Computed values

When Ta2WCr [Fm-3m] is calculated with r²SCAN, the mean Bader basin volume (Ta) is 15.5 Å³, the mean Bader basin volume (W) is 20.1 Å³ and the mean Bader basin volume (Cr) is 12.9 Å³. When ordered Cd0.75Zn0.25Te [#215] is calculated with r2SCAN shifted to the HSE06 gap+SOC, the direct absorption at 589 nm is 3.5 per μm and the efficiency of an ideal solar cell 0.5 μm thick by direct absorption is 29.4 %. We ran r2SCAN+U on AgCdPuO5 [C2/c] and found that its nearest neighbours (Pu–O) is 1.78 Å, its nearest neighbours (Cd–O) is 2.15 Å and its nearest neighbours (Ag–O) is 2.18 Å. We ran r²SCAN on Ba8Pt4Au [#8] and found that its energy of formation is -0.69 eV/atom.